DFT results

rev-vdW-DF2 gives the band of the symmetric N-C stretch of CH2 bonded to C and N (mixed with the rock of CH3 bonded to C; C-C stretch of CH3 bonded to C; one mode per cell) at the reacting site after the step O-H* + Hf(NEt2)4 → O-Hf(NEt2)3* + HNEt2 on α-cristobalite SiO2(101) with 4.9 single silanols per nm² (1.6 nm² cell) (remark: the product may have lower forms) a mean bond length ⟨r⟩ of the stretching bonds of 1.483 Å.